Calculated properties

## Mn2CuAs2O8 (P-1), neutral hydrogen interstitial defect, 26-site supercell, all Δμ = 0 relative to the elemental phases
r2SCAN results
ΔEf: 0.06 eV

## ScCu9In2 (C2/m), neutral missing indium atom, 36-site supercell, all Δμ = 0 relative to the elemental phases
PBEsol results
remark: doubtful
ΔEf: 1.45 eV

## TiNiSi4 (C2/m), neutral Si-on-Ni antisite, 36-atom cell, from the pure elements
PBEsol results
ΔEf: 3.23 eV

## SrLaRu2Ge2 (P4mm), neutral missing strontium atom, 24-site supercell, all Δμ = 0 relative to the elemental phases
r2SCAN+SOC results
remark: doubtful: it includes the strain energy of another functional's geometry
ΔEf: 2.02 eV

## Hf3Zr3AlBi2 (P-62m), neutral aluminum on the bismuth site, 27-site supercell, all Δμ = 0 relative to the elemental phases
PBEsol results
ΔEf: 0.50 eV

## MgCd4Zn3O8 (P3m1), neutral O interstitial, 48-atom cell, from the pure elements
BEEF-vdW results
remark: doubtful: it includes the strain energy of another functional's geometry
ΔEf: 1.51 eV

## In3Al4AsSb6 (R3m), neutral missing indium atom (next to 1 As and 3 Sb), 42-site supercell, all Δμ = 0 relative to the elemental phases
r2SCAN+D3(BJ) results
remark: doubtful: it includes the strain energy of another functional's geometry
ΔEf: 2.51 eV

## PdCoGe (P-62m), neutral Ge vacancy (next to 3 Co, 2 Ge and 6 Pd), 27-atom cell, from the pure elements
PBEsol results
remark: not the ground state
ΔEf: 1.69 eV